amorphous Si75Ta16Ti9 oxynitride with 39% N by DFT-HSE06 (remark: a learned potential made the glass) -> calculated E$_{gap}$ (incl. tail states) 3.313 eV
glassy Al$_{2}$O$_{3}$-SiO$_{2}$-P$_{2}$O$_{5}$ (molar ratio 37.2:54:8.8) by r²SCAN+rVV10 (remark: a learned potential made the glass; this method failed its lab check; its conductivities tend to be low) -> AF thermal conductivity at 300 K 0.984 W/m·K, D$_{th}$ at 300 K 0.498 mm²/s
glassy La$_{18.18}$O$_{63.64}$Si$_{18.18}$, $\mathrm{Ca_{La}}$, mean of the individual site values by DFT-HSE06 (remark: this method missed its lab check; a learned potential made the glass; only 1 of 6 sites gave a value) -> ε$_{vert}$(-1→0) − E$_{VBM}$ -0.13 eV, energy separation from the vertical -1 → 0 level up to the conduction band edge 6.07 eV
glassy Ge$_{36}$Te$_{27}$As$_{21}$S$_{16}$ by DFT-r2SCAN (remark: a learned potential made the glass) -> static dielectric constant ε$_{0}$ 21.953
glassy Si$_{0.4286}$N$_{0.5714}$, $\mathrm{N_{i}}$, mean of the individual site values by DFT-HSE06 (remark: this method failed its lab check in oxides; a learned potential made the glass) -> (3−/2−) charge transition level above the VBM 2.27 eV, (3−/2−) charge transition level below the CBM 1.94 eV, (−/+) charge transition level above the VBM 1.06 eV, (−/+) charge transition level below the CBM 3.15 eV, (3−/−) charge transition level above the VBM 2.56 eV, (3−/−) charge transition level below the CBM 1.65 eV
glassy Al$_{2}$O$_{3}$-SiO$_{2}$-La$_{2}$O$_{3}$ (molar ratio 57.3:29.1:13.7) by DFT-r2SCAN (remark: a learned potential made the glass) -> static dielectric constant ε$_{0}$ 10.124
glassy S$_{41}$Ge$_{31}$In$_{18}$Te$_{10}$ by r²SCAN+rVV10 (remark: a learned potential made the glass) -> ε$_{∞}$ 11.2, static dielectric constant ε$_{0}$ 24.5
glassy Si$_{0.72}$Y$_{0.28}$O$_{1.59}$N$_{0.18}$ by r²SCAN+rVV10 (remark: a learned potential made the glass) -> amorphous limit of thermal conductivity (Cahill–Pohl) at 300 K 1.1 W/m·K, κ$_{min}$ (Cahill-Pohl, high-T limit) 1.2 W/m·K, longitudinal sound speed c$_{L}$ 5.82 km s⁻¹, shear wave velocity 3.29 km s⁻¹
amorphous Si62Ba15Al14Ca9 oxynitride with 15% N by DFT-r2SCAN (remark: a learned potential made the glass) -> static dielectric constant ε$_{0}$ 8.286
glassy Al$_{2}$O$_{3}$-B$_{2}$O$_{3}$-CaO (molar ratio 48.7:25.2:26.1) by r²SCAN with HSE06's shift (remark: a learned potential made the glass) -> calculated Tauc gap 6.166 eV, n(633 nm) 1.620
glassy HfO$_{2}$-Nb$_{2}$O$_{5}$-TiO$_{2}$ (molar ratio 64.4:13:22.6) by r²SCAN+rVV10 (remark: a learned potential made the glass) -> harmonic heat capacity at 100 K 0.140 J/(g K), harmonic heat capacity at 150 K 0.213 J/(g K), harmonic heat capacity at 200 K 0.271 J/(g K), harmonic heat capacity at 250 K 0.315 J/(g K), harmonic heat capacity at 300 K 0.347 J/(g K), harmonic heat capacity at 400 K 0.389 J/(g K)
glassy La$_{2}$O$_{3}$-HfO$_{2}$ (molar ratio 35.1:64.9) by r²SCAN+rVV10 (remark: a learned potential made the glass; this method failed its lab check; its conductivities tend to be low) -> AF thermal conductivity at 300 K 0.734 W/m·K, D$_{th}$ at 300 K 0.328 mm²/s
a-Ni$_{49}$Fe$_{40}$Hf$_{11}$ by DFT-r2SCAN (remark: a learned potential made the glass; this method failed its lab check) -> phonon contribution to the thermal conductivity at 300 K 0.75 W/m·K
amorphous Zn45In39W16 oxide by r²SCAN+rVV10 (remark: a learned potential made the glass; this method failed its lab check; its conductivities tend to be low) -> AF thermal conductivity at 300 K 0.694 W/m·K, D$_{th}$ at 300 K 0.276 mm²/s
glassy O$_{66.67}$Ti$_{33.33}$, $\mathrm{Tl_{Ti}}$, mean of the individual site values by DFT-HSE06 (remark: this method failed its lab check; a learned potential made the glass) -> effective correlation energy U for charge state -2 -1.08 eV
glassy N$_{18.18}$O$_{45.45}$Si$_{36.36}$, $\mathrm{As_{Si}}$, mean of the individual site values by DFT-HSE06 (remark: this method missed its lab check in oxides; a learned potential made the glass; HSE06 spreads holes too much in silica; often inside a band) -> ε$_{vert}$(0→+1) − E$_{VBM}$ -0.01 eV, energy separation from the vertical 0 → +1 level up to the conduction band edge 5.47 eV
glassy ZrO$_{2}$-La$_{2}$O$_{3}$-HfO$_{2}$ (molar ratio 58.5:17:24.6) by r²SCAN with HSE06's shift (remark: a learned potential made the glass) -> calculated Tauc gap 5.172 eV, n(633 nm) 2.129
glassy Hf$_{16.67}$O$_{66.67}$Si$_{16.67}$, $\mathrm{Nb_{Hf}}$ by DFT-HSE06 (remark: this method missed its lab check; a learned potential made the glass) -> site-to-site standard deviation of the vertical transition level (+1 → 0) relative to the valence band maximum 0.35 eV, site-to-site standard deviation of the vertical transition level (0 → +1) relative to the valence band maximum 0.28 eV, site-to-site standard deviation of the vertical transition level (-1 → 0) relative to the valence band maximum 0.32 eV
glassy Si$_{0.81}$La$_{0.14}$Al$_{0.05}$O$_{1.41}$N$_{0.33}$ by r²SCAN+rVV10 (remark: a learned potential made the glass; this method failed its lab check; its conductivities tend to be low) -> Allen-Feldman thermal conductivity at 100 K 0.389 W/m·K, Allen-Feldman thermal conductivity at 150 K 0.560 W/m·K, Allen-Feldman thermal conductivity at 200 K 0.685 W/m·K, Allen-Feldman thermal conductivity at 250 K 0.776 W/m·K, Allen-Feldman thermal conductivity at 400 K 0.940 W/m·K, Allen-Feldman thermal conductivity at 500 K 0.999 W/m·K
glassy Se$_{73}$Ge$_{27}$ by r²SCAN+rVV10 (remark: a learned potential made the glass) -> harmonic heat capacity at 500 K 0.316 J/(g K), harmonic heat capacity at 600 K 0.318 J/(g K)
glassy C$_{34}$Si$_{66}$ (2.531 g/cm3) by r²SCAN+rVV10 (remark: a learned potential made the glass) -> harmonic heat capacity at 500 K 0.940 J/(g K), harmonic heat capacity at 600 K 0.984 J/(g K)
Al-Mg-O-N glass (cation ratio Al:Mg = 94:6, N/(N+O) = 0.5) by r²SCAN+rVV10 (remark: a learned potential made the glass; this method failed its lab check; its conductivities tend to be low) -> Allen-Feldman thermal conductivity at 600 K 1.85 W/m·K
glassy Se$_{59}$Sb$_{41}$ by r²SCAN+rVV10 (remark: a learned potential made the glass) -> ε$_{∞}$ 10.4, static dielectric constant ε$_{0}$ 31.2
amorphous La49Hf26Ba25 oxynitride with 13% N by r²SCAN+rVV10 (remark: a learned potential made the glass; this method failed its lab check; its conductivities tend to be low) -> AF thermal conductivity at 300 K 0.640 W/m·K, D$_{th}$ at 300 K 0.325 mm²/s